Al2NiSc (Cmcm), axes a < c < b / r2SCAN / a-axis lattice constant: 3.992 angstrom / lattice parameter b: 9.497 angstrom / c: 6.656 angstrom
polar orthorhombic Hf<sub>0.5</sub>Zr<sub>0.5</sub>O<sub>2</sub> (space group 29) with cation-site Eu at 18.8% and compensating O vacancies on 4.69% of the O sublattice, stress-free, one quasi-random Hf13Zr13Eu6O61 cell / HSE06 (remark: not checked against measurements; the polar phase is strongly distorted; a more distorted form of the stress-free polar phase is lower) / unit-cell parameter a: 5.272 angstrom / lattice constant b: 5.152 angstrom / lattice parameter c: 5.166 angstrom